Computed values

harmonic transition-state theory on optB88-vdW//rev-vdW-DF2 predicts that the reaction Cu(P(CH3)3)(acac)* → Cu(CH3C(O)CHC(CH2)O)(P(CH3)3)* + H* on Al-terminated θ-CuAl2(001) (acac: acetylacetonate) (remark: the same calculation in rev-vdW-DF2 missed its lab check on barriers; a reactant or product has no intact minimum) has a base-10 logarithm of the reactive sticking coefficient at 300 °C of 0.0. harmonic transition-state theory on RPBE//rev-vdW-DF2 predicts that the dissociation of adsorbed H₂O into adsorbed OH and H on Br-precovered Mo(110) (6.2 Br atoms per nm²) (lateral cell area: 1.12 nm²) (remark: any barrier to entering the layer is left out) has a base-10 logarithm of the reaction probability per incident gas molecule at 300 °C, if not blocked by the layer of -6.7. harmonic transition-state theory on r²SCAN+rVV10//rev-vdW-DF2 gives CH₃CH₂OH* → CH₃CH₂O* + H* on Cp-precovered Ru(0001) (1.9 Cp/nm²) (lateral cell area: 1.59 nm²) (remark: the same calculation in rev-vdW-DF2 missed its lab check on clean surfaces' barriers; any barrier to entering the layer is left out) a base-10 logarithm of the reaction probability per incident gas molecule at 300 °C, if not blocked by the layer of -0.2. harmonic transition-state theory on r²SCAN+rVV10//rev-vdW-DF2 gives the reaction Ni(acac)2* → Ni(acac)* + acac* on Al/Ni-terminated NiAl(110) precovered with 12.2 Al per nm² (1.64 nm² cell, acac: acetylacetonate) (remark: the same calculation in rev-vdW-DF2 missed its lab check on clean surfaces' barriers; the barrier may be far too high, as the path may not begin at the reactant's lowest pose; the saddle has no imaginary mode on a rigid slab; the saddle is mainly another motion than the bond's breaking; may be too fast, as any rise to the separated fragments isn't counted) a base-10 logarithm of the reactive sticking coefficient at 300 °C of 0.0. harmonic transition-state theory on rev-vdW-DF2 predicts that the surface reaction *HCl → *Cl + *H on the Rh(111) surface already carrying 4.0 chlorine atoms per nm² (lateral cell area: 1.01 nm²) (remark: this method missed its lab check on clean surfaces' barriers; any barrier to entering the layer is left out; the saddle is mainly another motion than the bond's breaking) has a base-10 logarithm of the reaction probability per incident gas molecule at 300 °C, if not blocked by the layer of -0.1. harmonic transition-state theory on RPBE//rev-vdW-DF2 gives the reaction SiFI3* → SiFI2* + I* on Si-terminated hexagonal MoSi2(10-11) a base-10 logarithm of the reactive sticking coefficient at 300 °C of -13.5. harmonic transition-state theory on rev-vdW-DF2 predicts that the dissociation of SiI₃OC(CH₃)(CHC(CH₃)(O))* into acac* and SiI₃* on Si-terminated RhSi(011) (MnP structure, b < a < c setting) (acac: acetylacetonate) (remark: this method missed its lab check on barriers; only an estimate, as no saddle converged; a reactant or product has no intact minimum; further bonds break past the saddle) has a base-10 logarithm of the reactive sticking coefficient at 300 °C of 0.0. harmonic transition-state theory on r²SCAN+rVV10//rev-vdW-DF2 gives the reaction NH3* → NH2* + H* on Ir(111) precovered with 1.9 (EtCp) per nm² (1.61 nm² cell) (remark: the same calculation in rev-vdW-DF2 missed its lab check on clean surfaces' barriers; any barrier to entering the layer is left out) a base-10 logarithm of the reaction probability per incident gas molecule at 300 °C, if not blocked by the layer of -3.7. harmonic transition-state theory on rev-vdW-DF2 gives the reaction Ti(N(CH3)2)4* → Ti(CH3NCH2)(N(CH3)2)3* + H* on Si-terminated C54-TiSi2(111) precovered with 17.6 Ti per nm² (lateral cell area: 1.82 nm²) (remark: this method missed its lab check on clean surfaces' barriers; the barrier may be too high, as the path starts above the reactants' lowest state; the program warned about an electronic state; may be too fast, as any rise to the separated fragments isn't counted) a base-10 logarithm of the reactive sticking coefficient at 300 °C of 0.0. harmonic transition-state theory on RPBE//rev-vdW-DF2 predicts that the reaction Co(CO)3(NO)* → Co(CO)3* + NO* on Si-terminated CoSi2(111) precovered with 3.6 CO per nm² (lateral cell area: 1.12 nm²) (remark: the path may rise further; only an estimate, as no saddle converged; may be too fast, as any rise to the separated fragments isn't counted) has a base-10 logarithm of the reaction probability per incident gas molecule at 300 °C, if not blocked by the layer of -20.5. harmonic transition-state theory on r²SCAN+rVV10//rev-vdW-DF2 gives the reaction AlH(CH3)2* → AlH(CH3)* + CH3* on Al/Ir-terminated IrAl(110) (remark: the same calculation in rev-vdW-DF2 missed its lab check on barriers; it probably has a faster way to split) a base-10 logarithm of the reactive sticking coefficient at 300 °C of 0.0. harmonic transition-state theory on optB88-vdW//rev-vdW-DF2 predicts that Si₃H₈(a) → SiH₃SiH₂SiH₂(a) + H(a) on CoSi(100)-Co/Si (remark: the same calculation in rev-vdW-DF2 missed its lab check on barriers; it probably has a faster way to split; no saddle was found on the path) has a base-10 logarithm of the reactive sticking coefficient at 300 °C of 0.0.